Computed values

compound	space group	system	theory	remark	⁷³Ge Fermi contact hyperfine interaction [MHz]	⁷³Ge anisotropic hf coupling A_aniso (A∥ = A_iso + 2A_aniso) [MHz]
germanium	-	Ti in an interstitial position (Ti_i), at the measured lattice, charge +2, spin 1, about C3v symmetry, nucleus: Ge with 4 Ge at 2.45 to 2.57 Å and 1 Ti at 2.83 Å, 2.83 Å from the atom with the most spin, mean of 3 alike	DFT-HSE06	the isotropic part lacks core polarization	2.06	-0.62
zinc-blende SiGe	F-43m	Hg on Si's site, an ordered alloy, charge +1, spin 3/2, about Td symmetry, nucleus: Ge with 3 Si at 2.38 Å and 1 Hg at 2.59 Å, 2.59 Å from the atom with the most spin, mean of 4 alike	DD-PBE0 on HSE06 geometries	the ground state is unsure; probably depends on the cell's size; sensitive to the k-mesh; the isotropic part lacks core polarization	-3.43	-3.51
rutile germanium dioxide	P4_2/mnm, tetragonal	Pd atom occupying a Ge lattice site (PdGe), charge -1, spin 1/2, about C2h symmetry, nucleus: Ge with 6 O at 1.80 to 1.92 Å, 3.47 Å from the atom with the most spin, mean of 4 alike	PBEsol on HSE06 geometries	the isotropic part lacks core polarization	-14.4	-0.44